Computed values

Rh4Ir3Cu (space group C2/m); r2SCAN meta-GGA; electrons per atom (filled shells, Rh 4d) 8.2; band centre from the Fermi level (filled shells, Rh 4d) -3.17 eV; electrons per atom (filled shells, Ir 5d) 7.8; band centre from the Fermi level (filled shells, Ir 5d) -3.70 eV; electrons per atom (filled shells, Cu 3d) 9.7; band centre from the Fermi level (filled shells, Cu 3d) -2.75 eV
Ce₃EuO₄Br₄ (space group P4mm); r2SCAN+rVV10; electrons per atom (filled shells, Eu 4f) 6.6; band centre from the Fermi level (filled shells, Eu 4f) -0.65 eV; electrons per atom (filled shells, O 2p) 4.7; band centre from the Fermi level (filled shells, O 2p) -4.19 eV; electrons per atom (filled shells, Br 4p) 5.4; band centre from the Fermi level (filled shells, Br 4p) -3.97 eV
Ti₅Sn₂Sb (space group Pbam); r2SCAN meta-GGA; electrons per atom (filled shells, Sb 5s) 1.5; band centre from the Fermi level (filled shells, Sb 5s) -10.57 eV; electrons per atom (filled shells, Sb 5p) 3.7; band centre from the Fermi level (filled shells, Sb 5p) -3.98 eV
Zr₄SnSb₇ (space group Pm); r2SCAN meta-GGA; electrons per atom (filled shells, Sb 5s) 1.6; band centre from the Fermi level (filled shells, Sb 5s) -9.58 eV; electrons per atom (filled shells, Sb 5p) 3.4; band centre from the Fermi level (filled shells, Sb 5p) -3.16 eV
ScZrNS (space group R3m); r2SCAN meta-GGA; electrons per atom (filled shells, Sc 3d) 1.7; band centre from the Fermi level (filled shells, Sc 3d) -3.16 eV; electrons per atom (filled shells, Zr 4d) 2.6; band centre from the Fermi level (filled shells, Zr 4d) -3.86 eV; electrons per atom (filled shells, N 2p) 4.1; band centre from the Fermi level (filled shells, N 2p) -5.07 eV
Sc₃FeSi₃ (space group C2/m); r2SCAN meta-GGA; electrons per atom (filled shells, Sc 3d) 1.9; band centre from the Fermi level (filled shells, Sc 3d) -1.83 eV; electrons per atom (filled shells, Fe 3d) 6.9; band centre from the Fermi level (filled shells, Fe 3d) -2.12 eV; electrons per atom (filled shells, Si 3p) 3.2; band centre from the Fermi level (filled shells, Si 3p) -3.11 eV
Y₅Sn₄ (space group Pnma); r2SCAN meta-GGA; electrons per atom (filled shells, Y 4d) 2.0; band centre from the Fermi level (filled shells, Y 4d) -1.82 eV; electrons per atom (filled shells, Sn 5s) 1.4; band centre from the Fermi level (filled shells, Sn 5s) -7.25 eV; electrons per atom (filled shells, Sn 5p) 3.2; band centre from the Fermi level (filled shells, Sn 5p) -1.91 eV
Pa3N4Se (space group P4/mmm); r2SCAN meta-GGA; electrons per atom (filled shells, Se 4p) 4.5; band centre from the Fermi level (filled shells, Se 4p) -3.74 eV
NiRh9Pt2 (space group P4/mmm); r2SCAN meta-GGA; electrons per atom (filled shells, Ni 3d) 8.7; band centre from the Fermi level (filled shells, Ni 3d) -2.29 eV; electrons per atom (filled shells, Rh 4d) 8.2; band centre from the Fermi level (filled shells, Rh 4d) -3.00 eV; electrons per atom (filled shells, Pt 5d) 8.8; band centre from the Fermi level (filled shells, Pt 5d) -4.09 eV
EuZn2Sn2 (space group P21/m); r2SCAN meta-GGA; electrons per atom (filled shells, Sn 5s) 1.5; band centre from the Fermi level (filled shells, Sn 5s) -7.75 eV; electrons per atom (filled shells, Sn 5p) 3.3; band centre from the Fermi level (filled shells, Sn 5p) -3.10 eV
Hf₆C₃ON₂ (space group C2/m); r2SCAN meta-GGA; electrons per atom (filled shells, Hf 5d) 2.5; band centre from the Fermi level (filled shells, Hf 5d) -4.44 eV; electrons per atom (filled shells, C 2p) 3.4; band centre from the Fermi level (filled shells, C 2p) -4.05 eV; electrons per atom (filled shells, O 2p) 4.9; band centre from the Fermi level (filled shells, O 2p) -7.08 eV
C₁₈H₁₂Br₂F₄N₂ (space group P1̄); r2SCAN+rVV10; electrons per atom (filled shells, Br 4p) 4.9; band centre from the valence band top (filled shells, Br 4p) -2.44 eV; electrons per atom (filled shells, F 2p) 5.2; band centre from the valence band top (filled shells, F 2p) -6.26 eV
LaAgSn₂ (space group P4/nmm); r2SCAN meta-GGA; electrons per atom (filled shells, Sn 5s) 1.5; band centre from the Fermi level (filled shells, Sn 5s) -6.92 eV; electrons per atom (filled shells, Sn 5p) 2.7; band centre from the Fermi level (filled shells, Sn 5p) -1.93 eV
C₉H₆N₂OS₂ (space group P1̄); r2SCAN+rVV10; electrons per atom (filled shells, C 2p) 2.6; band centre from the valence band top (filled shells, C 2p) -5.37 eV; electrons per atom (filled shells, H 1s) 0.7; band centre from the valence band top (filled shells, H 1s) -6.37 eV; electrons per atom (filled shells, O 2p) 4.6; band centre from the valence band top (filled shells, O 2p) -3.74 eV
CaCu₅In (space group R3̄m); r2SCAN meta-GGA; electrons per atom (filled shells, Cu 3d) 9.8; band centre from the Fermi level (filled shells, Cu 3d) -3.10 eV; electrons per atom (filled shells, In 5s) 1.5; band centre from the Fermi level (filled shells, In 5s) -5.90 eV; electrons per atom (filled shells, In 5p) 2.9; band centre from the Fermi level (filled shells, In 5p) -2.88 eV
NiPd₆Sb (space group C2/m); r2SCAN meta-GGA; electrons per atom (filled shells, Ni 3d) 8.6; band centre from the Fermi level (filled shells, Ni 3d) -2.29 eV; electrons per atom (filled shells, Pd 4d) 9.4; band centre from the Fermi level (filled shells, Pd 4d) -2.79 eV; electrons per atom (filled shells, Sb 5s) 1.5; band centre from the Fermi level (filled shells, Sb 5s) -10.33 eV
CrHfN (space group P4/nmm); r2SCAN meta-GGA; electrons per atom (filled shells, Cr 3d) 5.0; band centre from the Fermi level (filled shells, Cr 3d) -2.53 eV; electrons per atom (filled shells, Hf 5d) 2.5; band centre from the Fermi level (filled shells, Hf 5d) -4.23 eV; electrons per atom (filled shells, N 2p) 4.1; band centre from the Fermi level (filled shells, N 2p) -5.58 eV
Y₄Bi₂AsSe (space group P2/m); r2SCAN+rVV10; electrons per atom (filled shells, Y 4d) 2.0; electrons per atom (filled shells, Bi 6s) 1.6; band centre from the Fermi level (filled shells, Bi 6s) -11.21 eV; electrons per atom (filled shells, Bi 6p) 3.8; band centre from the Fermi level (filled shells, Bi 6p) -2.64 eV; electrons per atom (filled shells, As 4s) 1.5
KCrAs₂OSe₆ (space group C2); r2SCAN+rVV10; electrons per atom (filled shells, K 3p) 6.0; band centre from the valence band top (filled shells, K 3p) -13.51 eV; electrons per atom (filled shells, Cr 3d) 4.6; band centre from the valence band top (filled shells, Cr 3d) -1.74 eV; electrons per atom (filled shells, As 4s) 1.3; band centre from the valence band top (filled shells, As 4s) -12.11 eV
RbMgMnCl6 (space group C2); r2SCAN+U+rVV10; electrons per atom (filled shells, Rb 4p) 6.0; band centre from the valence band top (filled shells, Rb 4p) -9.01 eV; electrons per atom (filled shells, Mn 3d) 5.0; band centre from the valence band top (filled shells, Mn 3d) -3.76 eV; electrons per atom (filled shells, Cl 3p) 5.6; band centre from the valence band top (filled shells, Cl 3p) -2.02 eV
AgCuPuO₅ (space group C2/c); r2SCAN+U; electrons per atom (filled shells, Ag 4d) 9.7; band centre from the valence band top (filled shells, Ag 4d) -2.25 eV; electrons per atom (filled shells, Cu 3d) 9.2; band centre from the valence band top (filled shells, Cu 3d) -3.97 eV; electrons per atom (filled shells, Pu 6d) 1.6; band centre from the valence band top (filled shells, Pu 6d) -4.43 eV
KCrHfS4 (space group P2/m); r2SCAN meta-GGA; electrons per atom (filled shells, K 3p) 6.0; band centre from the valence band top (filled shells, K 3p) -13.66 eV; electrons per atom (filled shells, Cr 3d) 4.7; band centre from the valence band top (filled shells, Cr 3d) -2.00 eV; electrons per atom (filled shells, Hf 5d) 2.6; electrons per atom (filled shells, S 3p) 4.8
VRhSb (space group F4̄3m); r2SCAN meta-GGA; electrons per atom (filled shells, V 3d) 3.8; band centre from the Fermi level (filled shells, V 3d) -1.71 eV; electrons per atom (filled shells, Rh 4d) 8.4; band centre from the Fermi level (filled shells, Rh 4d) -3.40 eV; electrons per atom (filled shells, Sb 5s) 1.6; band centre from the Fermi level (filled shells, Sb 5s) -10.40 eV
C11b Ti₂Pd; r2SCAN meta-GGA; electrons per atom (filled shells, Ti 3d) 2.9; band centre from the Fermi level (filled shells, Ti 3d) -1.55 eV; electrons per atom (filled shells, Pd 4d) 9.2; band centre from the Fermi level (filled shells, Pd 4d) -4.09 eV